Within DFT (PBEsol), HfSnS4 (space group Cmmm) is found to have a density of states within about 0.2 eV of the Fermi level of 0.071 states/eV per atom. AuCuSnBi (space group P3m1) (+1% biaxial strain in the (11-20) plane) was studied in r2SCAN meta-GGA, where its density of states within about 0.2 eV of the Fermi level equals 0.422 states/eV per atom, its mean Fermi velocity equals 8.440 10⁵ m/s, its energy relative to the unstrained cell equals 1.410 meV/atom and its mean in-plane stress, positive in tension equals 0.975 GPa. TaNb2N3 (space group P-6m2) was studied in DFT-LDA (remark: doubtful), where its density of states within about 0.2 eV of the Fermi level equals 0.095 states/eV per atom. NbZrO4 (space group P-4m2) was studied in DFT (PBEsol), where its density of states within about 0.2 eV of the Fermi level equals 0.641 states/eV per atom. Within revTPSS, CaZrPd4P4 (space group C2/m) is found to have a density of states within about 0.2 eV of the Fermi level of 0.339 states/eV per atom. Ti3Cr3S (space group Cm) (+2.4% biaxial strain in the (010) plane, other dimensions held) was studied in DFT-LDA, where its density of states within about 0.2 eV of the Fermi level equals 0.787 states/eV per atom, its energy relative to the unstrained cell equals 17.80 meV/atom and its mean in-plane stress, positive in tension equals 8.694 GPa. MnFeAuAl (space group F-43m) (on the lattice of MnFeNiAl) was studied in revPBE, where its density of states within about 0.2 eV of the Fermi level equals 0.435 states/eV per atom, its mean Fermi velocity equals 4.408 10⁵ m/s, its spin polarisation near the Fermi level equals 26.82 % and its largest spin moment on one atom equals 2.871 μB. Within revPBE, IrCuAl4 (space group Cmmm) is found to have a density of states within about 0.2 eV of the Fermi level of 0.371 states/eV per atom.